Within r2SCAN, Pt$_4$GeSi$_3$ in R3m, no. 160 is found to have a N(E) within ~0.2 eV of E$_F$ of 0.203 states/eV per atom.

Within r2SCAN, CuMg4P3 in P-6m2 (at 1 GPa) is found to have a N(E) within ~0.2 eV of E$_F$ of 0.299 states/eV per atom.

BiTaSe$_4$ in P-6m2, no. 187 was studied in rev-vdW-DF2, where its N(E) within ~0.2 eV of E$_F$ equals 0.754 states/eV per atom.

Within LDA, SnGe in F-43m, no. 216 (+3% (001) biaxial strain) is found to have a N(E) within ~0.2 eV of E$_F$ of 0.038 states/eV per atom, a strain energy per atom of 14.03 meV/atom and an average in-plane stress (σ$_{xx}$ + σ$_{yy}$)/2 (tensile > 0) of 2.567 GPa.

LaAl$_2$TiO$_6$ in P3m1, no. 156 was studied in PBE, where its N(E) within ~0.2 eV of E$_F$ equals 0.226 states/eV per atom.

Cu3AsP2Cl2 in Fmm2 (at 6 GPa) was studied in rSCAN, where its N(E) within ~0.2 eV of E$_F$ equals 0.262 states/eV per atom.

Within rev-vdW-DF2, TiReSe$_4$ in P-6m2, no. 187 (external pressure of 1.5 GPa) is found to have a N(E) within ~0.2 eV of E$_F$ of 0.751 states/eV per atom.

Within PBEsol, Zr2TiPdSi4 in Pm (+1.2% biaxial strain in the (010) plane) is found to have a N(E) within ~0.2 eV of E$_F$ of 0.625 states/eV per atom, a strain energy per atom of 2.496 meV/atom and an average in-plane stress (σ$_{xx}$ + σ$_{yy}$)/2 (tensile > 0) of 2.248 GPa.

Within LDA, a 2D slab of FeSe (iron selenide) (uniaxial strain ε$_{xx}$ = +1%, x ∥ shortest lattice vector) (remark: doubtful) is found to have a N(E) within ~0.2 eV of E$_F$ of 0.653 states/eV per atom, a strain energy per atom of 0.546 meV/atom and a uniaxial stress (tension positive) of 0.512 N/m.

Within vdW-DF2, NbO2 in Fm-3m is found to have a N(E) within ~0.2 eV of E$_F$ of 1.353 states/eV per atom, an average Fermi velocity of 1.595 10⁵ m/s and a relative energy E$_{rel}$ (reference: C2/m structure) of 228.9 meV/atom.

Within PBEsol, TaReB in Fmmm, no. 69 is found to have a N(E) within ~0.2 eV of E$_F$ of 0.603 states/eV per atom.

Ti$_2$Ge$_2$TeO in P4mm, no. 99 (at the lattice parameters of Zr$_2$Ge$_2$TeO) was studied in PBEsol (remark: doubtful), where its N(E) within ~0.2 eV of E$_F$ equals 0.266 states/eV per atom.